CHGNet 0.3.0 (machine-learned potential) run on Cd3S2Te [P3m1, #156], -1% biaxial strain in the (0001) plane (remark: without LO-TO splitting) finished: top optical phonon = 227 cm-1
WC run on Ba2ZrTiO6 [Pmm2, #25], -0.75% uniaxial strain along [001] (remark: doubtful) finished: hole mass (harmonic mean over directions) = 1.237 m_e
Stillinger-Weber (force field) run on Cd2STe [P3m1], -0.75% biaxial strain in the (0001) plane (remark: without LO-TO splitting) finished: top optical phonon = 351 cm-1
PBE run on ZnPbPSb [Pmm2] finished: density = 6.035 g/cm³, mean distance to the nearest neighbour = 2.564 Å, lattice constant a = 4.337 Å, lattice constant b = 4.381 Å, lattice constant c = 6.160 Å, mean distance from the Pb site to its 4 nearest neighbours = 2.808 Å
LDA run on columbium carbide [F-43m, #216], +1.5% uniaxial strain along [111] finished: density of states within about 0.2 eV of the Fermi level = 0.514 states/eV per atom, mean Fermi velocity = 5.234 10⁵ m/s
PET-OMat-S (machine-learned potential) run on Pb5Se3Te2 [C2/m, #12] finished: volume = 32.1 Å³/atom
EAM (force field) run on ZrTiCu2 [Amm2, #38] (remark: doubtful: it relaxed to a cell whose proportions differ from the given one's by over 8%; without LO-TO splitting) finished: top optical phonon = 275 cm-1
rev-vdW-DF2 run on PbSi3C2Ge2 [P3m1, #156] finished: energy of formation = 0.20 eV/atom
PBEsol run on Mo2SSe3, sheet, +2% uniaxial strain in its plane, at right angles to a shortest lattice vector finished: computed band gap = 1.52 eV
LDA run on SbNbAs2Cl2 [P-6m2, #187] (remark: doubtful: it includes the strain energy of another functional's geometry) finished: energy of formation = -0.30 eV/atom
PBEsol run on B1 caesium fluoride finished: lattice constant a = 5.979 Å, density = 4.720 g/cm³, mean distance to the nearest neighbour = 2.990 Å; vs expt.: a = 6.014 Å (NaCl structure, 298 K), density 4.64 g/cm³ (single crystal)
PBE run on Na2LiClBr2 [P3m1, #156], -1% biaxial strain in the (0001) plane finished: computed smallest direct gap = 4.280 eV